layer of F adatoms on the N-terminated ε-TaN(10-11) surface, lateral cell area: 1.12 nm² | RPBE//rev-vdW-DF2 (remark: not checked against measurements) | mean reaction energy per adsorbate for forming the adlayer from F2(g), at 0.9 nm⁻²: -4.86 eV | mean reaction energy per adsorbate for forming the adlayer from F2(g), at 3.6 nm⁻²: -4.84 eV | mean reaction energy per adsorbate for forming the adlayer from F2(g), at 7.1 nm⁻²: -4.41 eV | mean reaction energy per adsorbate for forming the adlayer from F2(g), at 10.7 nm⁻²: -4.02 eV | mean reaction energy per adsorbate for forming the adlayer from F2(g), at 12.5 nm⁻²: -3.79 eV
Σ3 (331)/(5 5 11)[1-10] asymmetric tilt grain boundary in fcc Cu | r2SCAN + Landauer transport (remark: this method missed its lab check) | RA product: 0.0954 fΩ m² | average reflection probability R for electrons incident from the (331) grain: 10.9 % | average reflection probability R for electrons incident from the (5 5 11) grain: 8.74 % | areal Landauer conductance: 1.032 ×10¹⁵ S/m²
a-SiN:H with 20 at.% H (Si44N62H26 model), reaction Si-H + CH3OH → Si-OCH3 + H2 of one molecule with one Si-H bond, averaged over 3 representative bonds | rev-vdW-DF2 on r2SCAN+rVV10 geometries (remark: barely checked against measurements; the glass is a bond-switching model; probably about 0.2 eV too low, to judge by coupled cluster on molecules) | ETS (vs. free gas + empty glass): 1.98 eV | activation energy relative to the molecule's lowest-energy state next to the bond: 2.02 eV
gas-phase dissociative ionization e⁻ + Ru(tBu-dad) → Ru + tBu-dad⁺ + 2 e⁻, tBu-dad: 1,4-di-tert-butyl-1,4-diazabutadiene | r2SCAN-D4//ωB97X-D3(BJ) (remark: not checked against measurements; a ground state's spin is unsure; an atom's spin-orbit lowering may be too small) | thermodynamic energy threshold E_thr at 0 K: 10.78 eV
bare TiN(100), reaction [C5H9O2]* + Ru(EtCp)2 → EtCp* + [C5H9O2]Ru(EtCp)* (Ru(EtCp)2 = bis(ethylcyclopentadienyl)ruthenium) at a full inhibitor layer of pivalic acid (bound by tBuCOOH → C5H9O2* + ½ H2; 3.9 per nm²), 1.78 nm² cell | optB88-vdW//r2SCAN+rVV10 (remark: not checked against measurements; from a constrained structure, not a true saddle; its electronic state is in doubt; the reference layer relaxed to a lower form) | energy barrier with respect to the adsorbed state: 10.31 eV
Si-O cleavage by aqueous HF/HCl in a Si(OH)2F-OSiH3 cluster representing SiO2, 3 additional explicit water molecules, 1 M preassociated etchant, associative pathway | LC-ωPBE-D3(BJ)/SMD//B3LYP-D4 (remark: this method missed its lab check) | largest free energy barrier at 25 °C measured from the reactants or any preceding minimum: 50.6 kJ mol⁻¹ | log10 of the Eyring rate constant per bond (s⁻¹) at 25 °C and 1 M preassociated etchant: 3.9
amorphous oxide with a metal composition of In:Ga:Zn = 1:1:4, Zn atom (neighbours O at 1.90, 1.93, 1.96 and 2.07 Å; nearest metal Zn at 3.05 Å; 3.33 Å from the defect) at interstitial H (charge 0; as H on metal; nearest metals Zn at 1.8 Å, Zn at 1.8 Å, Ga at 3.1 Å, In at 3.1 Å and Zn at 3.2 Å) | HSE06 on r2SCAN geometries (remark: a learned potential made the glass; the structure isn't a minimum in HSE06; the isotropic part lacks core polarization; this form is never the stable one in HSE06) | isotropic ⁶⁷Zn hyperfine coupling constant: -4.3 MHz | ⁶⁷Zn hyperfine tensor eigenvalue closest to zero: -3.8 MHz | principal ⁶⁷Zn hyperfine coupling constant of intermediate magnitude: -4.3 MHz | ⁶⁷Zn hyperfine tensor eigenvalue of greatest magnitude: -4.7 MHz
bare (0001)-oriented β-Si3N4 surface, surface Si atom (bonded to 3 N, and to N of the adsorbate; 0.3 Å below the adsorbate-free surface's top heavy atom) beside reacted SiMe3(NMe2) (split into C4H11NSi (on N and Si), H (on N) and CH3 (on Si)), θ = 0.67 nm⁻² | r2SCAN ΔSCF on r2SCAN+rVV10 geometries (remark: its lab check passed, but had no case like this; the surface is metastable, as it has a lower form; other products may be lower) | BE(Si 2p3/2) relative to E_vac of the surface prior to adsorption (single-line experimental calibration): 107.97 eV | Si 2p3/2 binding energy shift relative to the substrate peak: 1.16 eV | Si 2p3/2 initial-state shift vs. the substrate line: 1.10 eV | relaxation contribution to the Si 2p3/2 chemical shift with respect to the substrate peak: 0.06 eV
Ni2YGe2 (space group I4/mmm, No. 139) | PBEsol + Boltzmann transport (remark: the same calculation in r2SCAN missed its lab check) | electron-phonon resistivity at 373 K along [100]: 37.2 μΩ-cm | electrical resistivity due to phonon scattering at 373 K, current along c: 19.2 μΩ-cm | ρph,avg at 373 K (average over directions): 28.3 μΩ-cm
the gas-phase dissociative ionization e⁻ + AlH2(AsH3) → AlH2 + AsH3⁺ + 2 e⁻ | r2SCAN-D4//ωB97X-D3(BJ) (remark: not checked against measurements) | thermodynamic energy threshold E_thr at 0 K: 10.24 eV
CoSi (space group P213, No. 198), free-standing 1.1 nm thick (100) film, 20-atomic-layer slab, both sides Co/Si-terminated and cleaved 0.87 Å above the next Co/Si plane, top side covered by an ordered H overlayer (5.2 atoms nm⁻²), at 300 K, current parallel to the more conductive in-plane <100> axis, atomic-sphere projection | r2SCAN (remark: magnetic here, unlike the bulk, perhaps spuriously; functionals differ widely on its moments) | relative contribution of adsorbed hydrogen to the ballistic conductance: 0.2 % | proportion of the total ballistic conductance G_bal in atomic plane 1 from the top (a plane of cobalt): 5.3 % | proportion of the total ballistic conductance G_bal in atomic plane 2 from the top (a plane of silicon): 0.7 % | proportion of the total ballistic conductance G_bal in atomic plane 3 from the top (a plane of silicon): 1.5 % | proportion of the total ballistic conductance G_bal in atomic plane 4 from the top (a plane of cobalt): 8.9 % | proportion of the total ballistic conductance G_bal in atomic plane 5 from the top (a plane of cobalt): 6.2 %
clean Si(111)-2×2 with adatoms, band of the bend of SiH bonded to four Si (2 modes per cell) at the reacting site after the step Si2H6(g) → Si2H5* + H* (at an adatom and the nearest rest atom (bare Si and bare Si)), A_cell = 1.5 nm² | PBEsol (remark: the product may have lower forms) | harmonic vibrational frequency (intensity-weighted average): 539 cm-1
the gas-phase dissociative electron attachment e⁻ + SiH3(OCH2CF3) → SiH3⁻ + OCH2CF3 | B2GP-PLYP-D3(BJ)//ωB97X-D3(BJ) (remark: not checked against measurements) | thermodynamic energy threshold E_thr at 0 K: 3.52 eV
hydrogen interstitial defect in a-In-Zn-O, In/Zn = 2/1, EF at the CBM, referenced to ½H2 | HISS (remark: a learned potential made the glass; not checked against measurements) | SD of E_form over sites (charge state +1): 0.27 eV
initially clean Mo(110) after adsorption of 3.6 Cl atoms per nm², reaction Cl(g) → Cl(surface), A = 0.84 nm² per surface cell | RPBE//r2SCAN+rVV10 (remark: r2SCAN+rVV10 missed its lab check) | average reaction energy from zero to this coverage: -3.85 eV
NCH2CH2N/NiAl(110) with mixed Al/Ni termination | rev-vdW-DF2 | shortest interfacial N–Al bond, adsorbate N to surface Al: 1.91 Å | shortest interfacial N–Ni bond, adsorbate N to surface Ni: 1.98 Å | d_N–C of the adsorbed species: 1.48 Å | longest C-H bond length in the adsorbate: 1.11 Å | C-C bond length of the adsorbed species: 1.53 Å
amorphous oxide of In and Zn in the atomic ratio 1:1, Zn atom (with a share of the trapped electrons; neighbours O at 2.01, 2.03 and 2.04 Å; nearest metal Zn at 2.71 Å; 4.76 Å from the defect) at interstitial H (charge -1; as a hydroxyl; nearest metals In at 2.6 Å, In at 2.7 Å, In at 2.7 Å, Zn at 2.9 Å and Zn at 3.1 Å) | HSE06 on r2SCAN geometries (remark: such values missed their lab check; a learned potential made the glass; metals trap two of the electrons, and in HSE06 such forms are almost never as stable as charge +1; includes a lasting rearrangement of the glass) | ⁶⁷Zn C_Q: -9.9 MHz | quadrupolar asymmetry parameter ηQ: 0.59
polar orthorhombic ZrO2 with Ce substituting for 6.25% of the cations, (001) film, -3% biaxial strain, Zr30Ce2O64 SQS cell, homogeneous polarization switching via the tetragonal phase | LDA (remark: not checked against measurements) | polarization switching barrier: 24.2 meV per formula unit | energy of the switched state relative to the initial state, with the dopant sites unchanged: 2.8 meV per formula unit | Psp (half the switching charge along c): 60.6 μC cm⁻²
NH3-mediated Si–Ge bond scission in the SiGe model cluster Si(GeH3)(OH)2-GeH3 in water, microsolvated by 3 extra waters, 1 mol/L etchant, associative route | ωB97M-V/C-PCM//B3LYP-D4 (remark: this method missed its lab check; ωB97M-V's barriers for Ge and SiGe are far above those from measured etch rates) | largest free energy barrier at 25 °C measured from the reactants or any preceding minimum: 71.0 kJ mol⁻¹ | log10 of the per-bond transition state theory rate in s⁻¹ at 25 °C in 1 M etchant: 0.3
Si0.5Ge0.5(100)-(2×1), with one H on each dimer atom, reaction aniline → NHPh* + H* (by N-H scission, opening one of the surface's Si-Ge bonds), 1.22 nm² cell | rev-vdW-DF2//r2SCAN+rVV10 (remark: r2SCAN+rVV10 missed its lab check on barriers; one random arrangement of the alloy) | energy barrier with respect to the adsorbed state: 0.84 eV | apparent activation energy relative to the separated reactants: 0.45 eV
RuAl(110) slab, initially bare, with Cl surface coverage of 12.0 atoms per square nanometre, A = 1.00 nm² per surface cell | r2SCAN+rVV10 (remark: a rebuilt layer, which a real surface needn't reach; r2SCAN+rVV10's magnetism here may be an artefact) | mean Bader charge (added Cl bonded to 1 Al and 2 Ru): -0.61 e | mean Cl-Ru bond length (added Cl bonded to 1 Al and 2 Ru): 2.485 Å | mean Cl-Al bond length (added Cl bonded to 1 Al and 2 Ru): 2.312 Å
the aqueous reaction H2O2 + Zr(OH)3(OZrF(OH)2) → ZrF(OH)2(OOH) + Zr(OH)4, undissociated molecules at 1 mol/L in pure water, no explicit solvent | ωB97M-V/SMD//B3LYP-D4 (remark: checked against only a few measurements) | Gibbs free energy of reaction at 25 °C: 5.1 kJ mol⁻¹ | electronic reaction energy: 17.1 kJ mol⁻¹
monoclinic HfO2, H–Mg complex (H_{i}–Mg_{Hf}), charge 0, spin 1/2, about C1 symmetry, nucleus: O with 2 Hf at 2.06 to 2.10 Å and 1 O at 2.34 Å, with the most spin | HSE06 (remark: this charge is never the stable one) | Np↑ − Np↓ in the atom's PAW sphere: 0.583 electrons
ZrB2 (space group P6/mmm, No. 191), vacancy-assisted Mo migration, occupying the Zr lattice site, associated with a missing Zr atom | HSE06 on r2SCAN geometries (remark: a hybrid on so coarse a k-mesh is unreliable in a metal) | Mo magnetic moment at the saddle point: 1.53 Bohr magnetons
NH2/OH/NH-terminated amorphous Si2N2O (1.7, 3.4 and 3.4 groups/nm², respectively), reaction O-H* + GeH4 → O-GeH3* + H2, 1.18 nm² supercell, gas pressure 10 Pa | transition-state theory on rev-vdW-DF2//r2SCAN+rVV10 (remark: this method missed its lab check on sticking probabilities; its edge-sharing tetrahedra may be unusually reactive; one patch of a glass that a learned potential made; the slab has a lower form) | log10 of the net rate per site in s⁻¹ at 150 °C, for this reaction in the absence of competing ones: -13.6 | log10 of the net rate per site in s⁻¹ at 250 °C, for this reaction in the absence of competing ones: -10.8 | log10 of the net rate per site in s⁻¹ at 350 °C, for this reaction in the absence of competing ones: -8.9 | log10 of the net rate per site in s⁻¹ at 450 °C, for this reaction in the absence of competing ones: -7.5
H on S's site in free-standing monolayer 1T-PtS2 | HSE06 (remark: may be a broken-symmetry spin state; such sites, shapes and spins missed their lab check) | μ_spin, net, at charge -1: 0.0 Bohr magnetons
clean C54-TiSi2(001), Cl atom (bonded to Ti of the surface) of reacted ClF3 (split into Cl (on Ti) and 3 × F (on Ti)), θ = 0.64 nm⁻² | PBEsol ΔSCF on r2SCAN+rVV10 geometries (remark: not checked against measurements; the thin slab distorts; the surface is metastable, as it has a lower form; other products may be lower) | XPS chemical shift of Cl 2p3/2 vs. Cl bonded to 3 F in ClF3(g) (adsorbate-free surface work function added): -10.68 eV
HfF4(100), ligand transfer F* + Hacac → acac* + HF, which hands acac to a top Hf atom (originally bonded to 6 F), A = 1.52 nm² per surface cell | r2SCAN+rVV10 (remark: not checked against measurements) | initial-state adsorption energy E_ads (negative values indicate binding): -2.10 eV | ΔE_rxn (separated reactants → separated products): -1.15 eV | energy of reaction from the isolated reactants to the adsorbed products, without desorption: -1.68 eV | desorption energy of the product molecule: 0.53 eV | energy of reaction from isolated reactants to desorbed products, with the surface in its most stable structure found: -1.25 eV
reaction CoCp2* → Co(Cp)* + (Cp)* on Co(0001) | r2SCAN+rVV10//rev-vdW-DF2 (remark: this method puts whole depositions too far uphill) | reaction energy relative to isolated adsorbed species, without coadsorbate interactions: -1.70 eV
wurtzite GaN with Sc on 16.7% of the cation sites, (0001) film at -1% biaxial strain, one quasi-random Ga40Sc8N48 cell | PBEsol (remark: not checked against measurements) | ε11^S (static, ⊥ c): 10.48 | static dielectric constant parallel to c at constant strain, ε∥^S: 12.03
pristine amorphous Al2O3, reaction SiMe3(NMe2) → SiMe3* + NMe2* (dissociative adsorption), lateral cell size 1.11 nm² | r2SCAN+rVV10 (remark: one patch of a glass that a learned potential made; charges from the smooth valence density) | total Bader charge of the atoms that came from the gas (at the transition state): 0.02 e | total Bader charge of the atoms that came from the gas (with the products adsorbed): 0.04 e
V_O–F complex near the a-Al2O3/a-InGaZn4O7 interface, 0.2 Å into the a-Al2O3 from interface 1 | HSE06 (remark: one site in one model; shallow levels aren't counted) | charge state stable throughout the band gap of amorphous InGaZn4O7: 1 e